Calculations on an O atom (bonded to 1 In, 1 Ga and 1 Zn; 3.31 Å from the defect) at an O vacancy (charge +2; the missing O was bonded to 3 Ga and 1 Zn; nearest metals Ga at 2.1 Å, Zn at 2.3 Å, Ga at 2.4 Å, Ga at 2.4 Å and Ga at 3.1 Å) in reduced-density amorphous InGaZnO<sub>4</sub> (ρ = 5.53 g cm⁻³) with HSE06 on r²SCAN geometries (remark: such values missed their lab check; a learned potential made the glass) yield an oxygen-17 quadrupolar coupling C_Q of 4.24 MHz.